Calculated properties

Within r2SCAN, inverse perovskite Sr3GeO (Pnma) is found to have a density ρ of 4.53 g cm⁻³, an energy above the lowest-energy combination of other phases of -17 meV atom⁻¹ and a cohesive energy (E_coh) of 4.02 eV atom⁻¹.
Within r2SCAN, WTa4Sc7NaC9F6 (Cm) is found to have a modulus of elasticity in shear of 56 GPa and an elastic modulus of 140 GPa.
Within r2SCAN+rVV10, Na3ScCl6 (P21/c) is found to have a density ρ of 2.37 g cm⁻³, an energy above the lowest-energy combination of other phases of -5 meV atom⁻¹ and a cohesive energy (E_coh) of 3.85 eV atom⁻¹.
PbTiO3 (lead titanium oxide) (R-3) was studied in r2SCAN+U+rVV10, where its compression modulus equals 47 GPa. As measured, PbTiO3 (tetragonal perovskite, P4mm) has a bulk modulus of 88 GPa (single crystal, Brillouin light scattering).